Calculated properties

[DFT (r2SCAN)] ThCr2Si2-type BaRu2As2, (1 0 1) surface plane, 11.8 Å film: electron work function = 4.19 eV
[DFT (r2SCAN)] Fe1 Ge1 Ru1 Ti1 [F-43m], (1 1 0) surface plane, 6.2 Å film (remark: doubtful): electron work function = 4.47 eV